Computed values

| formula | space group | system | method | remark | result |
|---|---|---|---|---|---|
| monoclinic hafnium oxide | P21/c, no. 14 | hafnium vacancy neighboring substitutional tungsten on the hafnium site, charge -3, spin 1/2, about C1 symmetry, nucleus: Hf with 7 O at 1.92 to 2.32 Å, 3.98 Å from the atom with the most spin | r2SCAN on HSE06 geometries | - | ∫(ρ↑ − ρ↓) dV over the atom's Voronoi cell 0.002 electrons |
| amorphous Ga-Zn-O with Ga:Zn = 1:2 | - | O atom (of a hydroxyl; neighbours Ga at 1.94 Å (which has 4 O), Zn at 2.04 Å (4 O), Zn at 2.10 Å (4 O); H at 0.983 Å; 0.98 Å from the defect) at interstitial H (charge -1; as a hydroxyl; nearest metals Ga at 2.3 Å, Zn at 2.4 Å, Zn at 2.6 Å, Zn at 2.7 Å and Zn at 3.0 Å) | r2SCAN meta-GGA | not checked against measurements; a learned potential made the glass; metals trap two of the electrons, and in HSE06 such forms are almost never as stable as charge +1; includes a lasting rearrangement of the glass; without the cell's charged background, about 0.2 eV higher per unit of positive charge; with the core hole its sign may differ | initial-state oxygen 1s core-electron binding energy minus its mean value in the film without defects 1.74 eV; ΔEB(O 1s, initial state) with respect to the same site in the defect-free cell 1.30 eV |
| a-Ga2O3 | - | Ga atom (bonded to 5 O; 3.63 Å from the defect) at an O vacancy holding two H (charge +2; as one H on metal and a hydroxyl; the missing O was bonded to 3 Ga; nearest metals Ga at 1.8 Å, Ga at 1.8 Å, Ga at 2.3 Å, Ga at 2.9 Å and Ga at 3.3 Å) | r2SCAN meta-GGA | not checked against measurements; a learned potential made the glass; without the cell's charged background, about 0.2 eV higher per unit of positive charge; with the core hole its sign may differ | initial-state gallium 1s core-electron binding energy minus its mean value in the film without defects 0.26 eV; ΔEB(Ga 1s, initial state) with respect to the same site in the defect-free cell 0.06 eV |
| Ni3Al (trinickel aluminide) | Pm-3m, no. 221 | anti-site disordering, long-range order parameter 0.49, where 1 is ordered and 0 random, begun with parallel moments, atoms at rest, averaged over directions | r2SCAN + Kubo-Greenwood on PBEsol geometries | not checked against measurements; spin-orbit coupling, which is left out, would probably raise it; any ferromagnetism of this host is weak, and may not be real; this functional tends to overestimate metals' moments | spin-up residual resistivity (spin parallel to the initial moments) 88 μΩ-cm; spin-down residual resistivity (spin antiparallel to the initial moments) 200 μΩ-cm |
| ZrO2/SiO2 on Si(001) | - | O atom (bonded to 2 Si at 1.59 to 1.67 Å with an angle of 138°; 1.6 Å from the defect's centre; 0.1 Å into the Si from the Si/SiO2 interface at the channel's lower face) at a Si dangling bond (backed by two Si and one O) (charge +1; 1.0 Å into the Si from the Si/SiO2 interface at the channel's lower face) in a stack | HSE06 ΔSCF | atoms' shifts narrowly missed their lab check; one small model of the interface; includes this model's interface dipole | O 1s binding energy shift with respect to the average peak position within the amorphous SiO2 on top of the channel without the defect -0.45 eV |
| interstitial-type Ga defect near the boundary of non-crystalline HfO2 on non-crystalline InGaZn4O7 | - | 0.1 Å into the amorphous HfO2 from interface 2, bonded to 5 O at charge +3, bonded to 5 O at charge +1 | HSE06 hybrid DFT | one site in one model; one charge is only metastable; this method missed its lab check | (+3/+2) charge transition level above the a-InGaZn4O7 VBM 4.12 eV; energy from the +3/+2 transition level up to the amorphous InGaZn4O7 CBM -1.65 eV; (+3/+2) charge transition level above the a-HfO2 VBM 4.14 eV; energy from the +3/+2 transition level up to the amorphous HfO2 CBM 1.42 eV; (+3/+1) charge transition level above the a-InGaZn4O7 VBM 3.11 eV; energy from the +3/+1 transition level up to the amorphous InGaZn4O7 CBM -0.64 eV |
| zinc-blende SiC (3C, F-43m) with 3.12% Mn substitution on the Si sublattice (1.5×10²¹ dopants/cm³) | - | periodic array of neutral dopants, at the undoped r2SCAN lattice, no spin-orbit coupling | HSE06 on r2SCAN geometries | not checked against measurements | mean energy of the second-lowest minority-spin Mn d level in the conduction band relative to the VBM 4.30 eV; bottom of the second-lowest minority-spin Mn d level in the conduction band above the valence band edge 4.20 eV; E_top of the second-lowest minority-spin Mn-d resonance in the conduction band, relative to the valence-band maximum 4.39 eV; occupation of the second-lowest minority-spin Mn d level in the CB 0.0 %; Mn-projected weight of the second-lowest minority-spin Mn d level in the conduction band 68 % |
| Al(CH3)2Cl adsorbed on Al/Rh-terminated RhAl(110) precovered with 5.9 Cl per nm² | - | 1.01 nm² cell | optB88-vdW//rev-vdW-DF2 | the same calculation in rev-vdW-DF2 missed its lab check on clean surfaces; the layer rearranges into a higher form than its reference, and a lower one may exist; an adsorbed state may be short-lived | ΔE_ads (negative for stable adsorption) -0.97 eV; change in adsorption energy relative to the clean surface (positive = weaker binding) 0.59 eV |
| unsupported (001) nanosheet comprising 6 cationic layers of m-Hf0.5Zr0.5O2 (P21/c) | - | Hf and Zr in alternate planes, 2×1 cell, bare, doped with 1 Ca for Hf and 1 O vacancy per 53 Å² cell, dopants in the outermost cation layer at the face with the lower vacuum level before doping | PBEsol on r2SCAN+rVV10 geometries | the same calculation in r2SCAN+rVV10 missed its lab check | Ca segregation energy relative to the film centre, negative when favourable -1.991 eV per Ca |
| β-Si3N4 | P63/m | Mg on Si's site next to interstitial H, in its lowest form at each charge | HSE06 hybrid DFT | the pair may not be bound; not checked against measurements | formation energy change ΔE_form at the VBM for defect charge -3 and a -1.5% hydrostatic change in cell volume 348 meV; formation energy change ΔE_form at the VBM for defect charge -3 and a +1.5% hydrostatic change in cell volume -351 meV; change in defect formation energy at -2% biaxial strain in the (001) plane for charge state -3, with the Fermi level at the VBM 672 meV; change in defect formation energy at +2% biaxial strain in the (001) plane for charge state -3, with the Fermi level at the VBM -793 meV; strain-induced shift in formation energy for the lowest-energy defect orientation, uniaxial stress along [100], -1% strain, q = -3, EF = E_VBM 31 meV; strain-induced shift in formation energy for the lowest-energy defect orientation, uniaxial stress along [100], +1% strain, q = -3, EF = E_VBM -166 meV |
| zinc-blende GaAs | F-43m | As on Ga's site next to Be on Ga's site, charge 0, spin 1/2, about Cs symmetry, nucleus: Ga with 4 As at 2.45 to 2.46 Å, 6.13 Å from the atom with the most spin | HSE06 hybrid DFT | the isotropic part lacks core polarization | smallest-magnitude principal value of the ⁶⁹Ga hyperfine tensor 41.0 MHz; middle principal value of A(⁶⁹Ga) by magnitude 41.3 MHz; largest-magnitude principal value of the ⁶⁹Ga hyperfine tensor 45.6 MHz |
| layered hexagonal (held flat) AlN with Mg on 16.7% of the cation sites and Hf on 16.7% of the cation sites | - | clamped to the wurtzite phase's (0001) plane at -2% biaxial strain, one quasi-random Al32Mg8Hf8N48 cell | DFT-LDA | not checked against measurements | a-axis lattice parameter 3.154 Å; lattice constant c 4.552 Å |
| BAs (boron arsenide) | F-43m, no. 216 | in shear on (110) along [001], other stresses relaxed | HSE06 on r2SCAN geometries | on a coarse k-mesh that may miss the band edges | band-gap energy at the highest point of the r2SCAN stress–strain curve 0.31 eV |
| a bilayer of BiTeCl (Cl-Bi-Te from the bottom) on BiTeCl (Te-Bi-Cl from the bottom) in AbC AcB stacking | - | sites lettered from the bottom, anions in capitals | DFT-LDA | not checked against measurements | interlayer distance between facing atomic planes 2.522 Å; electrostatic potential offset between vacuum plateaus (top minus bottom) -67.8 mV; interlayer shear frequency ωS in the rigid-layer model 16.0 cm^-1; LB mode frequency (rigid-layer approximation) 24.3 cm^-1; average electrostatic potential at the top-layer atoms relative to the bottom-layer atoms -68.0 mV |
| GeS2 (amorphous) | - | one CH4 molecule | r2SCAN on r2SCAN+rVV10 geometries | not checked against measurements; a learned potential made the glass | ΔE_sol (free gas → lowest-energy site, negative if exothermic, median over 5 cells) -0.04 eV |
| NbAs | I41md | free-standing 0.68 nm thick (112) film, 6 atomic layers, unlike faces with the top one Nb-terminated, with 3.2 Cl atoms/nm² adsorbed in an ordered layer on the top face, 300 K, current along [1-10] | RPBE on rescaled r2SCAN geometries | not checked against measurements; functionals differ widely on its moments; very sensitive to the Fermi level | conductance per unit width in the ballistic limit (Fermi energy shifted by -0.2 eV) 1.69 G₀/nm; conductance per unit width in the ballistic limit (Fermi energy shifted by -0.1 eV) 1.36 G₀/nm; conductance per unit width in the ballistic limit (Fermi energy shifted by +0.1 eV) 2.20 G₀/nm; conductance per unit width in the ballistic limit (Fermi energy shifted by +0.2 eV) 2.46 G₀/nm |